Calculated properties

Formula; Case; Method; Remark; Molecular adsorption energy (negative if bound) [eV]
bare (100) face of TiN; "MoO2Cl2 adsorbed on a full inhibitor layer of methanesulfonic acid (bound by MeSO3H → CH3SO3* + ½ H2; 5.6 per nm²), 1.78 nm² supercell"; optB88-vdW//r2SCAN+rVV10; "not checked against measurements; its electronic state is in doubt"; -0.51
amorphous HfO2 with 6.7 OH per nm², carrying the product of O-H* + Ru(C6H6)(chd) → O-Ru(C6H6)(chd·H)*; H2 adsorbed, 1.19 nm² cell; HSE06-D3(BJ)//r2SCAN+rVV10; "not checked against measurements; one patch of a glass that a learned potential made"; -0.15
amorphous SiO₂ with 4.1×10¹⁴ OH/cm²; "(tert-butylimido)tris(dimethylamido)tantalum adsorbed on a full inhibitor layer of (dimethylamino)trimethylsilane (bound by SiMe3(NMe2) + H* → SiC3H9* + C2H7N; 2.8 per nm²), less one molecule per cell,, 1.45 nm² supercell"; r2SCAN+rVV10; "not checked against measurements; one patch of a glass that a learned potential made; the slab has a lower form"; -0.76